compound	symmetry	system	functional	remark	highest-frequency Γ mode without LO–TO splitting [cm⁻¹]
ordered In₀.₄Al₀.₆P	No. 119	under 3 GPa	GFN1-xTB (tight binding)	without LO-TO splitting	407
Cu2Au2Ag	C2/c	+1.5% biaxial strain in the (001) plane, other dimensions held	PBEsol	without LO-TO splitting	201